First-principles data

r2SCAN meta-GGA run on HfTi2O6 [Pca2_1] finished: net spin moment = 0.00 Bohr magnetons per atom
r2SCAN meta-GGA run on La3Pd7Ge4 [C2/m] finished: mean atomic volume = 19.2 Å^3/atom
r²SCAN+U run on MnIr2O5 [Cc] finished: ΔEf = -1.17 eV per atom
HSE06 hybrid DFT run on Fe2GeO5 [Ima2] finished: mean atomic volume = 15.7 Å^3/atom
r2SCAN meta-GGA run on MnRuCu3As [P4/nmm] finished: density = 8.36 g/cm^3, ΔE vs. competing phases = 160 meV atom⁻¹, E_coh = 4.05 eV per atom, Fermi-level density of states = 0.29 per eV per atom
r2SCAN meta-GGA run on Ba2MoN2 [P-6] finished: ΔEf = -0.62 eV per atom
HSE06+D3 run on HfSbSiSe6 [P-1] finished: net spin moment = 0.00 Bohr magnetons per atom
r²SCAN+rVV10 run on Ni2ZrS4 [P2/m] finished: mean atomic volume = 17.2 Å^3/atom
the learned potential PET-MAD, at its own relaxed structure and not DFT's run on Ca2ZrSe4 [Pbam] finished: MLIP-relaxed volume = 26.09 Å^3/atom, formation energy from a machine learning potential at its own optimized geometries = -1.956 eV per atom, ML-potential decomposition energy (negative if stable, all structures relaxed with the same potential) = 48 meV atom⁻¹
r2SCAN meta-GGA run on Mn3GeN [Cmcm] finished: mean atomic volume = 12.9 Å^3/atom
r2SCAN meta-GGA run on Ca2Mg3CdNiS7 [P1] finished: shear modulus = 45 GPa, Young's modulus = 113 GPa
r2SCAN meta-GGA run on Ni2Pd6Te [I4/mmm] finished: density = 10.69 g/cm^3, ΔE vs. competing phases = 50 meV atom⁻¹, E_coh = 4.11 eV per atom, Fermi-level density of states = 0.70 per eV per atom
r2SCAN meta-GGA run on Ca2Mg2OF6 [Fd-3m] finished: mean atomic volume = 12.3 Å^3/atom
r²SCAN+rVV10 run on AuSbS3 [P-1] finished: calculated Eg (direct) = 0.57 eV
r²SCAN+rVV10 run on Mn5PtAs2 [P2_1/c] finished: ΔEf = -0.34 eV per atom
r2SCAN meta-GGA run on Cu3PSe2S2 [Pmn2_1] finished: bulk modulus K = 79 GPa
r2SCAN meta-GGA run on TbInSiO5 [C2/c] finished: mean atomic volume = 12.3 Å^3/atom
r²SCAN+U run on LiCrB2O5(OH) [Cc] finished: mean atomic volume = 7.6 Å^3/atom
r2SCAN meta-GGA run on Mn3Ni14Be8Si3 [P4/nmm] finished: bulk modulus K = 189 GPa
r2SCAN meta-GGA run on MnScN2 [C2/m] finished: ΔEf = -1.34 eV per atom
r2SCAN meta-GGA run on MnHf2TaN5 [P1] finished: net spin moment = 0.00 Bohr magnetons per atom
PET-OMat, harmonic, on a structure that the potential relaxed and DFT didn't run on YFeSc2O6 [Pna21] finished: minimum optical mode frequency at Γ from a machine-learning force field (MLFF, imaginary modes negative) = 70 cm^-1, highest Γ-point phonon frequency without LO-TO splitting (machine-learning potential) = 724 cm^-1, minimum phonon frequency over cell-doubling q-points with a machine-learned interatomic potential (negative values denote imaginary frequencies) = 47 cm^-1, largest imaginary phonon frequency from a machine-learning potential (given as negative, 0 if none) = 0 cm^-1, maximum phonon frequency (machine-learning potential) = 724 cm^-1, MLIP-predicted mean phonon wavenumber = 336 cm^-1
r2SCAN meta-GGA run on MgCrS2 [C2/c], (101) surface finished: E_surf = 0.50 J/m2
r²SCAN+DMFT at 600 K with a fixed double counting, paramagnetic run on Pd2Pt2In [C2/c] finished: DMFT-calculated electronic gap of the paramagnet = 0.0 eV, m*/m_band (DMFT) = 1.00, γ_DMFT per f.u. = 6.2 mJ/(mol K²), maximum root-mean-square z component of the instantaneous local moment in DMFT = 0.68 μ_B, largest PM-state long-lived site magnetic moment along one axis calculated with DMFT = 0.00 μ_B